rock-salt YAs in Fm-3m | r²SCAN | Y 4d orbital occupancy per atom: 1.9 | As 4s orbital occupancy per atom: 1.5 | As 4s-band center vs. EF (occupied states): -10.35 eV | As 4p orbital occupancy per atom: 4.0 | As 4p-band center vs. EF (occupied states): -2.27 eV
CaSc in P4/nmm | r²SCAN | Sc 3d orbital occupancy per atom: 1.9 | Sc 3d-band center vs. EF (occupied states): -0.69 eV
CuAuGa in Ama2 | r²SCAN | Cu 3d orbital occupancy per atom: 9.8 | Cu 3d-band center vs. EF (occupied states): -2.98 eV | Au 5d orbital occupancy per atom: 9.6 | Au 5d-band center vs. EF (occupied states): -5.33 eV | Ga 4s orbital occupancy per atom: 1.3 | Ga 4s-band center vs. EF (occupied states): -6.76 eV
ZrCoCuSi2 in I-4m2 | r²SCAN | Si 3p orbital occupancy per atom: 3.1 | Si 3p-band center vs. EF (occupied states): -4.33 eV
MgCo6Ge6 in Immm | r²SCAN | Co 3d orbital occupancy per atom: 8.0 | Co 3d-band center vs. EF (occupied states): -1.80 eV | Ge 4s orbital occupancy per atom: 1.5 | Ge 4s-band center vs. EF (occupied states): -9.29 eV | Ge 4p orbital occupancy per atom: 3.0 | Ge 4p-band center vs. EF (occupied states): -4.25 eV
La2AsO2 in I4/mmm | r²SCAN | As 4p orbital occupancy per atom: 3.8 | As 4p-band center vs. EF (occupied states): -1.05 eV | O 2p orbital occupancy per atom: 4.6 | O 2p-band center vs. EF (occupied states): -3.39 eV
Y5Sc4Pt4 in I4/m | r²SCAN | Y 4d orbital occupancy per atom: 2.0 | Y 4d-band center vs. EF (occupied states): -1.85 eV | Sc 3d orbital occupancy per atom: 1.8 | Sc 3d-band center vs. EF (occupied states): -1.67 eV | Pt 5d orbital occupancy per atom: 9.0 | Pt 5d-band center vs. EF (occupied states): -3.63 eV
Au3Ga2Bi2 in C2/m | r²SCAN | Bi 6s orbital occupancy per atom: 1.9 | Bi 6s-band center vs. EF (occupied states): -10.99 eV | Bi 6p orbital occupancy per atom: 3.1 | Bi 6p-band center vs. EF (occupied states): -2.94 eV
cesium tetrachloroplatinate (Cs2PtCl4) in P4/mmm | r2SCAN+rVV10 | Cs 5p orbital occupancy per atom: 6.0 | centre of gravity of the occupied Cs 5p states with respect to the top of the valence band: -7.00 eV | Pt 5d orbital occupancy per atom: 8.6 | centre of gravity of the occupied Pt 5d states with respect to the top of the valence band: -1.43 eV | Cl 3p orbital occupancy per atom: 5.5 | centre of gravity of the occupied Cl 3p states with respect to the top of the valence band: -2.59 eV
Cs4Pa3Si4O17 in C2/m | r²SCAN | Si 3p orbital occupancy per atom: 0.9 | Si 3p-band center vs. EF (occupied states): -7.52 eV | O 2p orbital occupancy per atom: 4.9 | O 2p-band center vs. EF (occupied states): -5.69 eV
Y2Ni4RuGa3 in P-4m2 | r²SCAN | Ga 4s orbital occupancy per atom: 1.2 | Ga 4s-band center vs. EF (occupied states): -7.19 eV | Ga 4p orbital occupancy per atom: 2.5 | Ga 4p-band center vs. EF (occupied states): -3.05 eV
Ba2BiAlO6 in Fm-3m | r²SCAN | Al 3p orbital occupancy per atom: 0.7 | centre of gravity of the occupied Al 3p states with respect to the top of the valence band: -3.86 eV | O 2p orbital occupancy per atom: 5.2 | centre of gravity of the occupied O 2p states with respect to the top of the valence band: -1.81 eV
C32H28N2O6S2 in P-1 | r2SCAN+rVV10 | N 2p orbital occupancy per atom: 3.1 | centre of gravity of the occupied N 2p states with respect to the top of the valence band: -5.92 eV | S 3p orbital occupancy per atom: 3.7 | centre of gravity of the occupied S 3p states with respect to the top of the valence band: -4.08 eV
La6Sn2CO in Fm-3m | r²SCAN | Sn 5p orbital occupancy per atom: 3.0 | Sn 5p-band center vs. EF (occupied states): -1.99 eV | C 2p orbital occupancy per atom: 3.0 | C 2p-band center vs. EF (occupied states): -2.05 eV | O 2p orbital occupancy per atom: 4.7 | O 2p-band center vs. EF (occupied states): -5.22 eV
Y2Ni2Si2C in C2/m | r²SCAN | Y 4d orbital occupancy per atom: 2.2 | Ni 3d orbital occupancy per atom: 8.8 | Ni 3d-band center vs. EF (occupied states): -2.77 eV | Si 3p orbital occupancy per atom: 3.0 | Si 3p-band center vs. EF (occupied states): -3.36 eV | C 2p orbital occupancy per atom: 3.3
C13H14N2 in P-1 | r2SCAN+rVV10 | C 2p orbital occupancy per atom: 2.8 | centre of gravity of the occupied C 2p states with respect to the top of the valence band: -5.24 eV | H 1s orbital occupancy per atom: 0.7 | centre of gravity of the occupied H 1s states with respect to the top of the valence band: -5.97 eV | N 2p orbital occupancy per atom: 3.7 | centre of gravity of the occupied N 2p states with respect to the top of the valence band: -5.01 eV
MoCr2PtN in P4/mmm | r²SCAN | Mo 4d orbital occupancy per atom: 5.0 | Mo 4d-band center vs. EF (occupied states): -3.13 eV | Cr 3d orbital occupancy per atom: 4.8 | Cr 3d-band center vs. EF (occupied states): -2.54 eV | Pt 5d orbital occupancy per atom: 8.9 | Pt 5d-band center vs. EF (occupied states): -3.99 eV
Co2TiIn in P4/mmm | r²SCAN | In 5p orbital occupancy per atom: 2.6 | In 5p-band center vs. EF (occupied states): -3.58 eV
LaMg2CuAu4 in R-3m | r²SCAN | La 5d orbital occupancy per atom: 2.2 | La 5d-band center vs. EF (occupied states): -2.38 eV | La 4f orbital occupancy per atom: 0.2 | La 4f-band center vs. EF (occupied states): -2.17 eV | Cu 3d orbital occupancy per atom: 9.8 | Cu 3d-band center vs. EF (occupied states): -2.56 eV
Zr2PdPtCu2In2 in P-4m2 | r²SCAN | Cu 3d orbital occupancy per atom: 9.7 | Cu 3d-band center vs. EF (occupied states): -3.12 eV | In 5s orbital occupancy per atom: 1.1 | In 5s-band center vs. EF (occupied states): -6.53 eV | In 5p orbital occupancy per atom: 2.6 | In 5p-band center vs. EF (occupied states): -3.13 eV
BaPr2ZnO5 in I4/mcm | r²SCAN | Ba 5p orbital occupancy per atom: 5.9 | centre of gravity of the occupied Ba 5p states with respect to the top of the valence band: -11.12 eV | Pr 5d orbital occupancy per atom: 1.3 | centre of gravity of the occupied Pr 5d states with respect to the top of the valence band: -2.36 eV | Zn 3d orbital occupancy per atom: 9.9 | centre of gravity of the occupied Zn 3d states with respect to the top of the valence band: -4.93 eV
(H3O)Fe(AsF6)2F in Pnma | r2SCAN+U+rVV10 | As 4p orbital occupancy per atom: 0.9 | centre of gravity of the occupied As 4p states with respect to the top of the valence band: -8.21 eV | O 2p orbital occupancy per atom: 4.9 | centre of gravity of the occupied O 2p states with respect to the top of the valence band: -8.29 eV | F 2p orbital occupancy per atom: 5.5 | centre of gravity of the occupied F 2p states with respect to the top of the valence band: -5.28 eV
CsNa2Fe3(P2O7)2Cl in C2/c | r2SCAN+U | O 2p orbital occupancy per atom: 5.1 | centre of gravity of the occupied O 2p states with respect to the top of the valence band: -4.44 eV | Cl 3p orbital occupancy per atom: 5.7 | centre of gravity of the occupied Cl 3p states with respect to the top of the valence band: -3.05 eV
Rb2NaFeO3 in Cmme | r2SCAN+U | Rb 4p orbital occupancy per atom: 5.9 | centre of gravity of the occupied Rb 4p states with respect to the top of the valence band: -10.30 eV | Fe 3d orbital occupancy per atom: 5.8 | centre of gravity of the occupied Fe 3d states with respect to the top of the valence band: -4.59 eV | O 2p orbital occupancy per atom: 5.3 | centre of gravity of the occupied O 2p states with respect to the top of the valence band: -1.53 eV